Calculated properties

According to rev-vdW-DF2, subsurface interstitial N under the Mo(100) surface (1.3 N atoms/nm², most stable site up to 2.15 Å deep) (remark: run without spin, though it may be magnetic) has a largest shift in a host atom's position of 0.64 Å and a deformation energy E<sub>def</sub> of the host lattice of 1.36 eV. According to rev-vdW-DF2, the transition state of oxygen in-diffusion at the (111) surface of copper (the most weakly bound atom of an adsorbed layer of 5.9 O atoms/nm² (3 per cell), with the others left on the surface, between its most stable site on the surface and that up to 2.15 Å deep) (remark: the saddle leads to a state with another adatom moved) has a largest shift in a host atom's position caused by all oxygen atoms in the cell of 1.57 Å and a lattice distortion energy of the host per cell, induced by all O atoms together of 1.98 eV.